r²SCAN+rVV10 predicts that rhombohedral Ti14V8SiCH3Se42 in R3 has a formation energy of -1.08 eV/atom.
r²SCAN+rVV10 gives Na3C26(BH4)2 in P1 a formation energy of -0.12 eV/atom.
r²SCAN gives orthorhombic Al2 Bi1 Sb1 in Pmc21 a formation energy of -0.13 eV/atom.
r²SCAN predicts that anti-NiAs-type niobium nitride has a formation energy of -1.13 eV/atom. Experimentally, NbN (hexagonal) has a formation enthalpy of -56.8 kcal/mol.
r²SCAN+rVV10 gives rhombohedral Po1 Ru2 Te3 in R-3 a formation energy of -0.31 eV/atom.
r²SCAN+rVV10 gives tetragonal Bi2 Cd1 Sn1 in I-42d a formation energy of 0.08 eV/atom.
revTPSS gives Au2Nb4N3 in R-3m a formation energy of -0.79 eV/atom.
r²SCAN gives Ca4GeSi in P4/mmm a formation energy of -0.64 eV/atom.
r²SCAN predicts that orthorhombic Ge5 Pt3 Sm2 in Ibam has a formation energy of -0.87 eV/atom.
r²SCAN predicts that Ta6C5Te in P-3m1 has a formation energy of -0.56 eV/atom.
r²SCAN predicts that rhombohedral C3 Ga2 Zr5 in R-3m has a formation energy of -0.88 eV/atom.
r²SCAN gives monoclinic YAsO4 (yttrium arsenate) in P21/c a formation energy of -2.56 eV/atom.